DFT results

With DFT-HSE06, we obtain for Li2 Na1 S4 U1 in I-4m2 a theoretical band gap of 2.3 eV.
With r2SCAN+rVV10, we obtain for ordered RbYTe0.5S1.5 in P3m1 a theoretical band gap of 1.3 eV.